crystal & symmetry & system & method & RI at 589 nm (incl. excitons) & measured \\
\hline
GaAl3N4 & R3m, No. 160 & P = 4 GPa & G0W0+BSE & 2.220 & - \\
Sr2CdO3 & I4/mmm, No. 139 & P = 8 GPa & HSE06+BSE & 2.198 & - \\
BeZnS2 & R3m, No. 160 & under biaxial strain of +0.8% in the (0001) plane & HSE06+BSE & 2.516 & - \\
SnGeO4 & Pnc2 & - & HSE06+BSE & 2.046 & - \\
potassium metaborate & I-42d, No. 122 & - & HSE06+BSE & 1.787 & KBO2 (R-3c): refractive index = 1.45 (at 589 nm, least principal value) \\
inverse spinel magnesium orthostannate & Imma, No. 74 & - & HSE06+BSE & 1.878 & - \\
CdGa2SiO6 & R3, No. 146 & - & HSE06+BSE & 1.990 & - \\
lanthanum yttrium oxide & Imma, No. 74 & - & G0W0+BSE & 2.083 & - \\